We ran DFT (LDA) on MgO6Zn5 in P-3m1, No. 164 and found that its conduction-band effective mass is 0.22 m₀.
When Pb7S2Se2Te3 in C2/m, No. 12 is calculated with DFT (r2SCAN) (remark: doubtful), the conduction-band effective mass is 0.17 m₀.
When RbSr2TaO5 in Immm is calculated with optB88-vdW (remark: doubtful), the conduction-band effective mass is 1.15 m₀.
When AsB4NP2 in Pmm2, No. 25 is calculated with TM (remark: doubtful: the gap is so narrow that the bands may be inverted), the conduction-band effective mass is 0.30 m₀.
We ran DFT-PBEsol on As2K3Na6P in Immm, No. 71 and found that its conduction-band effective mass is 0.08 m₀.
When InO6ScW in P-31c, No. 163 is calculated with DFT (r2SCAN), the conduction-band effective mass is 1.13 m₀.
We ran optB86b-vdW on CdS5SeZn5 in P3m1, No. 156 and found that its conduction-band effective mass is 0.15 m₀.
When As3Be2Ge2P in C2, No. 5 is calculated with DFT (LDA), the conduction-band effective mass is 0.32 m₀.
We ran r2SCAN+D3(BJ) on Br2I4Li2Te in C2, No. 5 (remark: doubtful) and found that its conduction-band effective mass is 0.49 m₀.
We ran DFT (r2SCAN) on AuCa2ClO2 in R-3m, No. 166 and found that its conduction-band effective mass is 0.58 m₀.
When AlGaS5 in I-4, No. 82 is calculated with TM, the conduction-band effective mass is 0.74 m₀.
We ran SCAN+rVV10 on F2LaS2Sb in Pmn2_1, No. 31 and found that its conduction-band effective mass is 0.58 m₀.